formula; functional; remark; thermochemical threshold energy at 0 K [eV]
gas-phase ion-pair formation e⁻ + Rh(MeCp)(C2H4) → Rh(MeCp)⁻ + C2H4⁺ + e⁻; r2SCAN-D4//ωB97X-D3(BJ); not checked against measurements; 11.56
gas-phase dissociative ionization e⁻ + HfCl(NMe2)2 → HfCl(NMe2)⁺ + NMe2 + 2 e⁻; PBE0-D3(BJ)//ωB97X-D3(BJ); not checked against measurements; 10.30